Simulation summary

Crystal & Space group & System & Theory & Remark & Result \\
\hline
ZnNa2S2 & Ibam & - & DFT-LDA & - & theoretical energy band gap 2.26 eV \\
SrFe2P4O14 & P-1 & neutral Fe-on-P antisite (site 2 of 2), 42-atom cell & DFT (PBE) & not the ground state & average outward relaxation of the first-neighbor shell around the defect 0.144 Å; largest host-atom relaxation distance 0.505 Å \\
ordered In0.5Ga0.5Sb0.5As0.5 (11-20) & R3m & 10.8 Å thick layer & DFT (PBEsol) & - & electron affinity 4.16 eV \\
BiAgS (010) & Pnma & 6.6 Å thick layer & HSE06 hybrid DFT & - & theoretical direct band gap 1.287 eV \\
ordered Ge0.375Si0.625 & P3m1 & Si-site B (site 3 of 5), site fraction 1/20 & r2SCAN+rVV10 & doubtful: it includes the strain energy of another functional's geometry & ΔE_sub 0.87 eV \\
beta-Al2TiO5 & Cmcm & - & r2SCAN meta-GGA & - & atomic volume 10.1 Å³/atom \\
ordered Mg0.5Zn0.5O (11-20) & R-3m & 7.6 Å thick layer & PBE+D3(BJ) & - & electron affinity 3.88 eV \\
monoclinic AlNbO4 & C2/m & (100) surface, 11.6 Å film & DFT (PBEsol) & - & mean NN distance 1.863 Å; distance between the top and bottom atomic planes of the slab 10.18 Å; shortest interatomic distance 1.782 Å \\
BiSbTe3 & R3m & sheet, 3 layers & PBE+D3(BJ) & doubtful & electron affinity 4.43 eV \\
Ga2NP (11-20) & P3m1 & 7.0 Å thick layer & PET-MAD-S 1.6 (machine-learned potential) & - & specific surface energy 0.45 J m⁻² \\
ordered Sc0.75Al0.25N & R-3m & Al-site Hg, site fraction 1/4 & DFT (PBEsol) & - & ΔE_sub 6.83 eV \\
HfSe2 & P6_3/mmc & 2D sheet, 3-layer & PBE+D3(BJ) & - & cleavage energy E_cl 0.43 J m⁻² \\
ScBi2SbTe6 & - & Cd substituting for Bi (site 2 of 2) in a sheet, 1 in 4 & DFT (PBEsol) & doubtful & work function Φ 5.12 eV \\
NiFeB (010) & Ima2 & 5.0 Å thick layer & DFT (PBEsol) & - & specific surface energy 3.26 J m⁻² \\
AlF3 & Pm-3m & neutral vacant Al site, Al-rich limit, 32-atom supercell & DFT-LDA & doubtful: it includes the strain energy of another functional's geometry & defect formation enthalpy ΔH_f 18.63 eV \\
SiSSe & P3m1 & - & PBE+D3(BJ) & - & atomic volume 19.3 Å³/atom \\